Simulation summary

Calculations on an ordered monolayer of the aminosilane C16H21NSi (O-H* + R-SiMe2(NMe2) → O-SiMe2R* + HNMe2, R = biphenyl-4-yl) on α-SiO2(0001) (quartz) bearing 9.7 geminal Si-OH groups per nm² (surface density 1.95 molecules per nm², 2 in each cell) with BEEF-vdW on rev-vdW-DF2 geometries (remark: not checked against measurements) yield an average reaction energy per adsorbate (uncoated surface and gas as reference, negative = favourable) of -1.10 eV.
Calculations on a pair of neutral Al and Ar atoms in vacuum (lowest-energy state found, μ > 0 for Ar(δ+) polarity) with scalar-relativistic r²SCAN yield an electric dipole moment μ(r = 1.5 Å) of 5.30 D, an electric dipole moment μ(r = 1.6 Å) of 5.14 D, an electric dipole moment μ(r = 1.8 Å) of 4.63 D, an electric dipole moment μ(r = 2 Å) of 3.93 D, an electric dipole moment μ(r = 2.2 Å) of 3.16 D and an electric dipole moment μ(r = 2.4 Å) of 2.43 D.
With B2GP-PLYP-D3(BJ)//ωB97X-D3(BJ), we obtain for the gas-phase dissociative electron attachment e⁻ + CH2=CF → CH2C⁻ + F (parent molecule: 1-fluorovinyl radical) (remark: not checked against measurements) a thermodynamic threshold (T = 0 K) of 3.38 eV.
With r2SCAN, we obtain for one extra Ga atom in phosphosilicate glass whose P:Si atomic ratio is 1:8 (E_F at midgap) (remark: not checked against measurements; the glass is a bond-switching model) a minimum-energy charge state q of 1 e.
Calculations on RuHCl3* dissociation to RuCl3* + H* at the (0001) surface of ruthenium with r²SCAN+rVV10//rev-vdW-DF2 (remark: this method puts whole depositions too far uphill) yield a ΔE_rxn (species adsorbed separately) of 0.30 eV.
Calculations on an O atom (bonded to 2 In and 2 Zn at 1.97 to 2.21 Å) in amorphous indium gallium zinc oxide with an atomic ratio of In:Ga:Zn = 3:1:2 (no defects, quench #4) with r²SCAN with semicore states (remark: such values missed their lab check; a learned potential made the glass) yield an oxygen-17 quadrupolar coupling C_Q of -1.98 MHz.
With HSE06, we obtain for antimony substituting for tellurium in 2H-MoTe2 (remark: a further charge may be stable; not checked against measurements) a most positive stable charge state of 0.00 e and a minimum stable charge q_min of -1 e.
With rev-vdW-DF2//r²SCAN+rVV10, we obtain for the reaction MgI* + Cl* → Mg vacancy + MgClI(g) at a top Mg atom (originally bonded to 5 Cl) on MgCl2(10-14) (1.56 nm² slab cell) (remark: not checked against measurements) an etch product desorption energy of 2.87 eV.
With rev-vdW-DF2, we obtain for single Ti atom on freestanding pristine monolayer 1H-TaS2 (where the adatom comes to rest) (remark: the same calculation in r2SCAN+rVV10 missed its lab check) a perpendicular distance from the mid-plane of the sheet of 2.26 angstrom.
With r2SCAN, we obtain for an O atom (bonded to 3 In and 1 Zn at 2.06 to 2.20 Å) in amorphous indium gallium zinc oxide with an atomic ratio of In:Ga:Zn = 4:2:3 (no defects, quench #5) (remark: such values missed their lab check; a learned potential made the glass) an oxygen-17 quadrupolar coupling C_Q of -1.05 MHz and an EFG tensor asymmetry of 0.35.
With r²SCAN+rVV10 with HSE06 band edges, we obtain for titanium substituting for indium in In3AlAs4 (space group #215) (atomically ordered alloy) (remark: this method missed its lab check) a most positive stable charge state of 1 e and a minimum stable charge q_min of 0.00 e.
With ωB97X-D3(BJ), we obtain for RuF5 + Si2H6 → RuHF4 + SiH3SiH2F (gas-phase ligand exchange) a Ru-H distance (new bond, first product) of 1.55 angstrom, a Ru–H Mayer bond order in the first product (new bond) of 0.93, a Hirshfeld partial charge on the Ru atom of the first product of 0.88 e, a new Si–F bond length in the second product of 1.61 angstrom, a second-product Mayer bond order for the newly created Si–F bond of 1.06 and a Hirshfeld charge of the reaction-site Si atom in the second product of 0.33 e.